According to ωB97M-V//r2SCAN+rVV10, the reaction O-H* + GeCl4 → O-GeCl3* + HCl on amorphous HfO<sub>2</sub> with 6.7 OH/nm² (simulation cell cross-section 1.19 nm²) (remark: not checked against measurements; one patch of a glass that a learned potential made) has a reaction energy from the separated reactants to the adsorbed products of -0.87 eV, a reaction energy from the separated reactants to the separated products of -0.51 eV and a desorption energy of the gaseous by-product of 0.36 eV.